Simulation summary

Compound; System; Theory; Remark; Core-level C 1s binding-energy shift (relative to C bonded to 2 H, N and C in gaseous HNEt2) [eV]
amorphous SiO2 with 4.1 OH groups/nm²; "C atom (in C4H12N, which has no bond to the surface; bonded to 2 H, N and C; one of 2 alike) of reacted HNEt2 (turned into C4H12N (with H from the slab, with no bond to the surface)), coverage 0.69 per nm²"; PBEsol ΔSCF on r2SCAN+rVV10 geometries; "not checked against measurements; one small patch, and a learned potential made the glass; the surface is metastable, as it has a lower form; other products may be lower"; 0.89